Calculated properties

## Hf₂SnSe₆ (No. 164), under biaxial strain of +1.5% in the (0001) plane, other dimensions fixed
N12-SX results
calculated min. direct gap: 1.875 eV

## Ag₄CaSb₂ (No. 166)
PET-OMAD-S (machine-learned potential) results
remark: without LO-TO splitting
ω_max(Γ): 170 cm^-1